Calculated properties

Crystal	Symmetry	System	Theory	Remark	Result
zinc blende InP	-	tantalum interstitial, at the global minimum of its migration energy profile	r²SCAN	this method missed its lab check	lowest principal value of the elastic dipole (positive if it expands the crystal) (charge +4, Fermi level at the valence band top) 14.2 eV; middle principal value of the elastic dipole (positive if it expands the crystal) (charge +4, Fermi level at the valence band top) 14.6 eV; highest principal value of the elastic dipole (positive if it expands the crystal) (charge +4, Fermi level at the valence band top) 15.9 eV
diamond cubic Si	No. 227	substitutional indium impurity adjacent to a substitutional selenium impurity, global-minimum configuration found for each charge state	HSE06	-	lowest principal value of the elastic dipole (positive if it expands the crystal) (charge +1, Fermi level at the valence band top) 9.0 eV; middle principal value of the elastic dipole (positive if it expands the crystal) (charge +1, Fermi level at the valence band top) 10.2 eV; highest principal value of the elastic dipole (positive if it expands the crystal) (charge +1, Fermi level at the valence band top) 10.2 eV
zinc blende CdTe	No. 216	fluorine at the tellurium position adjacent to a cadmium vacancy, global-minimum configuration found for each charge state	r²SCAN	not checked against measurements	lowest principal value of the elastic dipole (positive if it expands the crystal) (charge -1, Fermi level at the valence band top) -10.4 eV; middle principal value of the elastic dipole (positive if it expands the crystal) (charge -1, Fermi level at the valence band top) -6.6 eV; highest principal value of the elastic dipole (positive if it expands the crystal) (charge -1, Fermi level at the valence band top) -6.1 eV
cubic Sc2O3	No. 206	indium at the scandium position adjacent to a scandium vacancy, at the global minimum of its migration energy profile	HSE06	a rival form or path lies close; not checked against measurements	lowest principal value of the elastic dipole (positive if it expands the crystal) (charge -3, Fermi level at the valence band top) 12.0 eV; middle principal value of the elastic dipole (positive if it expands the crystal) (charge -3, Fermi level at the valence band top) 14.0 eV; highest principal value of the elastic dipole (positive if it expands the crystal) (charge -3, Fermi level at the valence band top) 20.8 eV
zinc blende ZnS	No. 216	sulfur-on-zinc antisite defect, global-minimum configuration found for each charge state	r²SCAN	not checked against measurements	lowest principal value of the elastic dipole (positive if it expands the crystal) (charge +1, Fermi level at the valence band top) 2.4 eV; middle principal value of the elastic dipole (positive if it expands the crystal) (charge +1, Fermi level at the valence band top) 9.8 eV; highest principal value of the elastic dipole (positive if it expands the crystal) (charge +1, Fermi level at the valence band top) 10.2 eV
CuAu-I ordered In0.5Ga0.5As	-	indium-on-arsenic antisite defect, chemically ordered alloy, most stable configuration at every charge state	DD-r2SCAN	not checked against measurements	lowest principal value of the elastic dipole (positive if it expands the crystal) (charge 0) -7.2 eV; middle principal value of the elastic dipole (positive if it expands the crystal) (charge 0) 9.2 eV; highest principal value of the elastic dipole (positive if it expands the crystal) (charge 0) 11.6 eV
β-Ga2O3	-	zirconium at the gallium position adjacent to a gallium vacancy, global-minimum configuration found for each charge state	HSE06	the supercell may bias an open shell's anisotropy; not checked against measurements	lowest principal value of the elastic dipole (positive if it expands the crystal) (charge 0) 1.3 eV; middle principal value of the elastic dipole (positive if it expands the crystal) (charge 0) 3.6 eV; highest principal value of the elastic dipole (positive if it expands the crystal) (charge 0) 11.6 eV
wurtzite GaN	P63mc	Li on Ga's site next to Si on Ga's site, in its lowest form at each charge	DD-r2SCAN	not checked against measurements	lowest principal value of the elastic dipole (positive if it expands the crystal) (charge 0) -6.2 eV; middle principal value of the elastic dipole (positive if it expands the crystal) (charge 0) -3.0 eV; highest principal value of the elastic dipole (positive if it expands the crystal) (charge 0) -2.4 eV
4H-SiC	P63mc	P on Si's site next to interstitial N, in its lowest form at each charge	DD-r2SCAN	not checked against measurements	lowest principal value of the elastic dipole (positive if it expands the crystal) (charge 0) -1.8 eV; middle principal value of the elastic dipole (positive if it expands the crystal) (charge 0) 3.0 eV; highest principal value of the elastic dipole (positive if it expands the crystal) (charge 0) 34.6 eV
cubic BAs	-	antimony at the boron position, global-minimum configuration found for each charge state	DD-r2SCAN	not checked against measurements	lowest principal value of the elastic dipole (positive if it expands the crystal) (charge 0) 19.5 eV; middle principal value of the elastic dipole (positive if it expands the crystal) (charge 0) 19.5 eV; highest principal value of the elastic dipole (positive if it expands the crystal) (charge 0) 29.1 eV
calcium fluoride CaF2	No. 225	magnesium at the calcium position adjacent to a calcium vacancy, at the global minimum of its migration energy profile	PBEsol	not checked against measurements	lowest principal value of the elastic dipole (positive if it expands the crystal) (charge -2, Fermi level at the valence band top) 3.3 eV; middle principal value of the elastic dipole (positive if it expands the crystal) (charge -2, Fermi level at the valence band top) 5.0 eV; highest principal value of the elastic dipole (positive if it expands the crystal) (charge -2, Fermi level at the valence band top) 6.8 eV
alpha-quartz SiO2	-	germanium at the silicon position adjacent to an oxygen vacancy, global-minimum configuration found for each charge state	DD-r2SCAN	not checked against measurements	lowest principal value of the elastic dipole (positive if it expands the crystal) (charge 0) -8.7 eV; middle principal value of the elastic dipole (positive if it expands the crystal) (charge 0) 1.2 eV; highest principal value of the elastic dipole (positive if it expands the crystal) (charge 0) 2.6 eV
baddeleyite-type HfO2	-	magnesium at the hafnium position adjacent to niobium at the hafnium position, global-minimum configuration found for each charge state	r²SCAN	not checked against measurements	lowest principal value of the elastic dipole (positive if it expands the crystal) (charge -1, Fermi level at the valence band top) -8.0 eV; middle principal value of the elastic dipole (positive if it expands the crystal) (charge -1, Fermi level at the valence band top) -4.6 eV; highest principal value of the elastic dipole (positive if it expands the crystal) (charge -1, Fermi level at the valence band top) -1.1 eV
wurtzite BeO	No. 186	nitrogen at the oxygen position adjacent to an oxygen vacancy, at the global minimum of its migration energy profile	PBEsol	a rival form or path lies close; not checked against measurements	lowest principal value of the elastic dipole (positive if it expands the crystal) (charge -1, Fermi level at the valence band top) -4.2 eV; middle principal value of the elastic dipole (positive if it expands the crystal) (charge -1, Fermi level at the valence band top) 3.3 eV; highest principal value of the elastic dipole (positive if it expands the crystal) (charge -1, Fermi level at the valence band top) 4.0 eV
w-AlN	-	vanadium at the aluminum position, global-minimum configuration found for each charge state	r²SCAN	not checked against measurements	lowest principal value of the elastic dipole (positive if it expands the crystal) (charge 0) 2.7 eV; middle principal value of the elastic dipole (positive if it expands the crystal) (charge 0) 5.8 eV; highest principal value of the elastic dipole (positive if it expands the crystal) (charge 0) 5.8 eV
rutile SnO2	-	molybdenum at the tin position, global-minimum configuration found for each charge state	DD-r2SCAN	the supercell may bias an open shell's anisotropy; not checked against measurements	lowest principal value of the elastic dipole (positive if it expands the crystal) (charge +1, Fermi level at the valence band top) -7.6 eV; middle principal value of the elastic dipole (positive if it expands the crystal) (charge +1, Fermi level at the valence band top) -4.8 eV; highest principal value of the elastic dipole (positive if it expands the crystal) (charge +1, Fermi level at the valence band top) -3.8 eV